Computed values

Formula, Case, Functional, Remark, Segregation energy from a substitutional site in bulk CuAl2 (negative if bound) (most stable site) [eV]
Cl replacing Cu at the metastable configuration of the θ-CuAl2 Σ5 (310)[001] symmetric tilt GB, one solute per 0.91 nm² of boundary area, RPBE, not checked against measurements; a lower structure may exist; the solute relaxes over 1 Å off that site, -1.66